Calculated properties

H abstraction from CH3OH* forming CH3O* and H* on Ru(0001) functionalized with 2.5 acac per nm² (1.59 nm² cell, acac: acetylacetonate) was studied in r²SCAN+rVV10//rev-vdW-DF2 (remark: the same calculation in rev-vdW-DF2 missed its lab check on clean surfaces' barriers; any barrier to entering the layer is left out), where its energy of the transition state relative to the gas-phase reactant equals -0.22 eV.
The (Si_{Hf} + Ta_{Hf}) complex in HfO2 (hafnium oxide) in Pca21 (charge +1, C1 symmetry, atom: the defect's Si, with 4 O as neighbours) was studied in DFT (r2SCAN) (remark: the structure may be metastable in r2SCAN), where its single-atom (Einstein) wavenumber (stiffest axis, with all other atoms held) equals 622 cm-1, its single-atom (Einstein) wavenumber (middle axis, with all other atoms held) equals 593 cm-1 and its single-atom (Einstein) wavenumber (softest axis, with all other atoms held) equals 502 cm-1.
gaseous YCl2(NiPr2) (name: dichloro(diisopropylamido)yttrium) was studied in B2GP-PLYP-D3(BJ)//ωB97X-D3(BJ) (remark: not checked against measurements), where its vertical ionization energy equals 7.99 eV, its adiabatic ionization energy equals 7.54 eV, its adiabatic electron affinity (the anion is rearranged) equals 0.85 eV and its anion vertical detachment energy (the anion is rearranged) equals 1.21 eV.
Within r²SCAN+rVV10, polar orthorhombic (Pca21) ZrO2 with V on 6.25% of the cation sites and N on 3.12% of the anion sites (stress-free, one quasi-random Zr30V2O62N2 cell, single domain, axis 1 the long one and 3 along the polarization as counted from fluorite) (remark: not checked against measurements; functionals disagree widely) is found to have a piezoelectric constant d33 of -2.2 pm/V and a piezoelectric constant d33,f of a clamped film (along c) of -4.85 pm/V.